{"compound": "hafnium nickel germanide HfNiGe", "space_group": "F-43m", "system": "under biaxial strain of -1% in the (001) plane", "method": "DFT-HSE06", "calculated VBM–CBM gap [eV]": 0.7}
{"compound": "Mn4Ga3Al", "space_group": "Pmmm", "method": "rSCAN", "remark": "doubtful: it includes the strain energy of another functional's geometry", "ΔE_f [eV per atom]": -0.2}